Simulation summary

At the r²SCAN level, GeRuSiO6 (space group P2_1) shows a largest atomic moment of 0.99 μB and a magnetisation of 0.00 T.
According to r2SCAN+rVV10, BiGeNbSe6 (space group P1) has a largest atomic moment of 0.51 μB, a magnetisation of 0.00 T and a lead of parallel spins over the best other order of -9 meV per magnetic atom.
At the r2SCAN+U+rVV10 level, Mn2CrSbS6 (space group Cm) shows a largest atomic moment of 4.12 μB, a magnetisation of 0.64 T, a size of the spin polarisation at Fermi level of 78 % and a lead of parallel spins over the best other order of 27 meV per magnetic atom.
According to r²SCAN, LiMn2Pt2Ga (space group Pmmm) has a largest atomic moment of 3.86 μB, a magnetisation of 0.00 T, a size of the spin polarisation at Fermi level of 0.00 % and a lead of parallel spins over the best other order of -24 meV per magnetic atom.
At the r²SCAN level, YSc2Ge (space group P4/mmm) (remark: the magnetic order is undecided) shows a largest atomic moment of 0.26 μB, a magnetisation of 0.11 T, a size of the spin polarisation at Fermi level of 27 % and a lead of parallel spins over the best other order of 0.0 meV per magnetic atom.
At the r²SCAN level, CoGaGe2 (space group I4/mmm) (remark: the magnetic order is undecided) shows a largest atomic moment of 0.99 μB, a magnetisation of 0.00 T, a size of the spin polarisation at Fermi level of 0.00 % and a lead of parallel spins over the best other order of -3 meV per magnetic atom.
At the r2SCAN+U level, K2Na2Li2Co2O5 (space group P4_2/mnm) shows a largest atomic moment of 2.30 μB, a magnetisation of 0.00 T and a lead of parallel spins over the best other order of -90 meV per magnetic atom.
According to r²SCAN, Ni2Pd3Cu2Au (space group P-4m2) has a largest atomic moment of 0.97 μB, a magnetisation of 0.26 T, a size of the spin polarisation at Fermi level of 60 % and a lead of parallel spins over the best other order of 30 meV per magnetic atom.
According to r2SCAN+U+rVV10, Mn2Sn2O5 (space group P-1) has a largest atomic moment of 4.17 μB, a magnetisation of 0.00 T and a lead of parallel spins over the best other order of -31 meV per magnetic atom.
According to r²SCAN, K3TlAg4F16 (space group P422) (remark: the magnetic order is undecided) has a largest atomic moment of 0.25 μB, a magnetisation of 0.00 T, a size of the spin polarisation at Fermi level of 0.00 % and a lead of parallel spins over the best other order of -3 meV per magnetic atom.
According to r2SCAN+rVV10, MgNbSe3 (space group P-1) has a largest atomic moment of 0.53 μB, a magnetisation of 0.00 T, a size of the spin polarisation at Fermi level of 0.00 % and a lead of parallel spins over the best other order of -5 meV per magnetic atom.
At the r²SCAN level, LaMn3AlN4 (space group Pmm2) shows a largest atomic moment of 3.25 μB, a magnetisation of 0.12 T, a size of the spin polarisation at Fermi level of 31 % and a lead of parallel spins over the best other order of -161 meV per magnetic atom.
At the HSE level, FeInO3 (space group R3m) shows a largest atomic moment of 3.87 μB, a magnetisation of 0.00 T and a lead of parallel spins over the best other order of -189 meV per magnetic atom.
At the r²SCAN level, Ti4O3N2 (space group P3) shows a largest atomic moment of 0.63 μB, a magnetisation of 0.01 T, a size of the spin polarisation at Fermi level of 35 % and a lead of parallel spins over the best other order of 14 meV per magnetic atom.
At the r²SCAN level, Nb3V2Mn7 (space group R3m) shows a largest atomic moment of 3.56 μB, a magnetisation of 0.75 T and a size of the spin polarisation at Fermi level of 20 %.
According to r²SCAN, tetragonal Fe3B (space group I-4) has a largest atomic moment of 2.65 μB, a magnetisation of 2.15 T, a size of the spin polarisation at Fermi level of 33 % and a lead of parallel spins over the best other order of 127 meV per magnetic atom. Measurements on Fe3B (I-4) find a saturation magnetisation of 1.61 T (tetragonal, 298 K).
At the r²SCAN level, Y2Tc2O7 (space group Fd-3m) shows a largest atomic moment of 1.70 μB, a magnetisation of 0.00 T and a lead of parallel spins over the best other order of -49 meV per magnetic atom.
According to HSE, GeIrO4 (space group P2_1/c) has a largest atomic moment of 0.42 μB, a magnetisation of 0.00 T and a lead of parallel spins over the best other order of -13 meV per magnetic atom.
At the r2SCAN+U level, FeF3 (space group P6_322) shows a largest atomic moment of 4.09 μB, a magnetisation of 0.00 T and a lead of parallel spins over the best other order of -119 meV per magnetic atom. Experiment gives FeF3 (R-3c) a saturation magnetisation of 0.004 T (300 K). Experiment gives FeF3 (pyrochlore, Fd-3m) an ordered moment of 3.32 μB (for Fe, neutron diffraction).
At the r2SCAN+rVV10 level, ZrW2O7 (space group C2/c) (remark: the magnetic order is undecided) shows a largest atomic moment of 0.16 μB, a magnetisation of 0.07 T, a size of the spin polarisation at Fermi level of 34 % and a lead of parallel spins over the best other order of 0.0 meV per magnetic atom.
According to r²SCAN, Yb2MoN4 (space group P2_1/c) has a largest atomic moment of 0.80 μB, a magnetisation of 0.00 T and a lead of parallel spins over the best other order of -1 meV per magnetic atom.
According to r²SCAN, BaMn3Se4 (space group Cm) has a largest atomic moment of 4.25 μB, a magnetisation of 0.00 T and a lead of parallel spins over the best other order of -130 meV per magnetic atom.
According to r2SCAN+rVV10, Rb2SrMn4P4 (space group I4/mmm) has a largest atomic moment of 3.72 μB, a magnetisation of 0.00 T and a lead of parallel spins over the best other order of -472 meV per magnetic atom.
According to r2SCAN+U, Sr2CoPdO4 (space group P2/m) has a largest atomic moment of 2.41 μB, a magnetisation of 0.00 T and a lead of parallel spins over the best other order of -75 meV per magnetic atom.
At the r2SCAN+rVV10 level, NiCo3S4 (space group C2/m) shows a largest atomic moment of 1.10 μB, a magnetisation of 0.00 T and a size of the spin polarisation at Fermi level of 0.00 %.
At the r²SCAN level, Sr2Y2CP2 (space group P4mm) (remark: the magnetic order is undecided) shows a largest atomic moment of 0.04 μB, a magnetisation of 0.03 T and a size of the spin polarisation at Fermi level of 16 %.
According to r²SCAN, Sc4MgFe2Ni (space group I4/mmm) has a largest atomic moment of 2.58 μB, a magnetisation of 0.20 T, a size of the spin polarisation at Fermi level of 12 % and a lead of parallel spins over the best other order of 25 meV per magnetic atom.
At the r²SCAN level, Fe5Pt (space group P-3m1) shows a largest atomic moment of 3.03 μB, a magnetisation of 2.27 T, a size of the spin polarisation at Fermi level of 19 % and a lead of parallel spins over the best other order of 124 meV per magnetic atom.
According to r²SCAN, VS (space group P6_3/mmc) has a largest atomic moment of 2.22 μB, a magnetisation of 0.00 T and a lead of parallel spins over the best other order of -353 meV per magnetic atom.
According to r²SCAN, Mn2CoGe2 (space group P-6m2) has a largest atomic moment of 3.63 μB, a magnetisation of 0.00 T, a size of the spin polarisation at Fermi level of 0.00 % and a lead of parallel spins over the best other order of -16 meV per magnetic atom.
At the r²SCAN level, LiV4TlC42S8 (space group P3) shows a largest atomic moment of 0.98 μB, a magnetisation of 0.00 T, a size of the spin polarisation at Fermi level of 0.00 % and a lead of parallel spins over the best other order of -39 meV per magnetic atom.
According to r²SCAN, Cr2TiN2 (space group C2/m) has a largest atomic moment of 2.21 μB, a magnetisation of 0.00 T, a size of the spin polarisation at Fermi level of 0.00 % and a lead of parallel spins over the best other order of -158 meV per magnetic atom.